At the hybrid DFT (HSE06) level, interstitial hydrogen near the interface between Si3N4 and Si(111) (d = 0.6 Å from interface 1 into a-Si3N4, bonding: 1 N (q = +1), 1 Si (q = -1)) (remark: one site in one model; its rebonding leaves an atom further out short of a bond; its depth differs with its charge; this method missed its lab check) shows a Hubbard U of the defect level, U_eff, with q = 0 as the middle charge state of -3.18 eV. At the HISS level, N on O's site near the interface of SiO2 on the polar faces of GaN (2.6 Å into the amorphous SiO2 from interface 2, the N face, (000-1), of GaN against SiO2, at a site bonded to 2 Si) (remark: one site in one model; the same calculation in HSE06 missed its lab check) shows a Hubbard U of the defect level, U_eff, with q = 0 as the middle charge state of 1.21 eV. At the DFT (r2SCAN) level, near-interface N vacancy in HfO2/GaN(0001) (GaN side of interface 2, the N-face (000-1) of GaN facing HfO2, 6.2 Å in, 4 Ga neighbours) (remark: one site in one model; the same calculation in HSE06 missed its lab check) shows a Hubbard U of the defect level, U_eff, with q = +2 as the middle charge state of -0.07 eV, a Hubbard U of the defect level, U_eff, with q = +1 as the middle charge state of 2.43 eV and a Hubbard U of the defect level, U_eff, with q = 0 as the middle charge state of 0.09 eV. According to DFT (r2SCAN), an interstitial H atom close to the interface between SiO2 and 4H-SiC(1-100) (1.8 Å into the 4H-SiC from interface 2, bonded to 1 Si at charge +1, bonded to 1 Si at charge -1) (remark: one site in one model; includes a wider rearrangement of the stack; involves a charge that breaks a bond of the interface's own; the defect moves or rebonds away from this site; the same calculation in HSE06 missed its lab check) has a Hubbard U of the defect level, U_eff, with q = 0 as the middle charge state of 1.37 eV. At the DFT (r2SCAN) level, a Si vacancy near the SiO2/Si0.75Ge0.25(001) interface (Si0.75Ge0.25 strained to Si) (z = 3.5 Å into Si0.75Ge0.25, with z = 0 at interface 1, site surrounded by 1 Ge and 3 Si nearest neighbours) (remark: one site in one model; a nearby site is lower; a lower state of another sort isn't counted; includes a wider rearrangement of the stack; not converged with the cell's size; the same calculation in HSE06 missed its lab check) shows a Hubbard U of the defect level, U_eff, with q = 0 as the middle charge state of 0.69 eV and a Hubbard U of the defect level, U_eff, with q = -1 as the middle charge state of 0.31 eV. According to hybrid DFT (HSE06), near-interface O vacancy in Al2SiO5/GaN(0001) (interface 2: N-polar GaN (000-1) vs. amorphous Al2SiO5, site 3.3 Å inside the Al2SiO5, bonded to 1 Al + 1 Si) (remark: one site in one model; a nearby site is lower; a lower state of another sort isn't counted; includes a wider rearrangement of the stack; a lower structure may be missing; this method missed its lab check) has a Hubbard U of the defect level, U_eff, with q = +1 as the middle charge state of -1.61 eV. At the HISS level, an O vacancy near the interface of Al2O3 on Ga-terminated GaAs(001) (4.7 Å into the amorphous Al2O3 from interface 2, the lower cation-terminated (001) face of GaAs against Al2O3, at a site bonded to 4 Al) (remark: one site in one model; includes a wider rearrangement of the stack; not converged with the cell's size; a lower structure may be missing; the same calculation in HSE06 missed its lab check) shows a Hubbard U of the defect level, U_eff, with q = +1 as the middle charge state of -0.68 eV. At the DFT (r2SCAN) level, a vacant Si site near the interface of Al2O3 on 4H-SiC(0001) (4.0 Å from the Al2O3/4H-SiC(000-1) interface (C face, interface 2), on the SiC side, site bonded to 4 C) (remark: one site in one model; the defect moves or rebonds away from this site; includes a wider rearrangement of the stack; involves a charge that breaks a bond of the interface's own; not converged with the cell's size; a broken-symmetry spin state; the same calculation in HSE06 missed its lab check) shows a Hubbard U of the defect level, U_eff, with q = -1 as the middle charge state of -0.37 eV and a Hubbard U of the defect level, U_eff, with q = -2 as the middle charge state of -0.94 eV.